First-principles data

crystal, space group, case, theory, remark, result
Au4 Cu1 Ga2 (0 1 0), Pbam, 12.0 Å thick layer, HSEsol, -, mean density of states in a window of roughly ±0.2 eV centred on EF 0.315 states/eV per atom
Ca1 Ni5 Sc4 (1 0 1), P4/mmm, 12.4 Å thick layer, HSE06 hybrid DFT, -, mean density of states in a window of roughly ±0.2 eV centred on EF 0.503 states/eV per atom
Au1 Bi2 Sn1 (1 0 0), Pmmn, 3.9 Å thick layer, mBEEF, doubtful, mean density of states in a window of roughly ±0.2 eV centred on EF 0.498 states/eV per atom
Cu1 Ni1 P2 Sr1 (1 0 0), I4̄m2, 10.0 Å thick layer, DFT (PBEsol), -, mean density of states in a window of roughly ±0.2 eV centred on EF 0.370 states/eV per atom
Co3 Pt5 (1 1 0), P4/mmm, 3.8 Å thick layer, DFT (PBEsol), -, mean density of states in a window of roughly ±0.2 eV centred on EF 1.440 states/eV per atom; spin polarization near the Fermi level -54.93 %; largest local spin magnetic moment μ_spin 2.101 μB
Ba1 In2 Rh1, -, "(001)-oriented film, ~8 Å thick", DFT (PBEsol), -, mean density of states in a window of roughly ±0.2 eV centred on EF 0.529 states/eV per atom
P1 Pd1 Ru1 (1 1 0), F4̄3m, 9.8 Å thick layer, r2SCAN meta-GGA, -, mean density of states in a window of roughly ±0.2 eV centred on EF 0.506 states/eV per atom
V5Ge, Cmmm, -, optB88-vdW, -, mean density of states in a window of roughly ±0.2 eV centred on EF 0.966 states/eV per atom
Mo1 Si1 Ti1 (101̄0), P6̄2m, 17.8 Å thick layer, HSE06 hybrid DFT, -, mean density of states in a window of roughly ±0.2 eV centred on EF 0.502 states/eV per atom
Mn2 Rh3 Sb1, P3̄m1, -, r2SCAN meta-GGA, -, mean density of states in a window of roughly ±0.2 eV centred on EF 0.261 states/eV per atom; spin polarization near the Fermi level 71.51 %; largest local spin magnetic moment μ_spin 3.987 μB
Cr1 Mo1 N4 W2 (112̄0), P6̄m2, 7.0 Å thick layer, DFT (PBEsol), -, mean density of states in a window of roughly ±0.2 eV centred on EF 0.598 states/eV per atom
La2InGa, Fm-3m, "(110) surface, 16.2 Å film", r2SCAN+D3(BJ)-ATM, -, mean density of states in a window of roughly ±0.2 eV centred on EF 0.643 states/eV per atom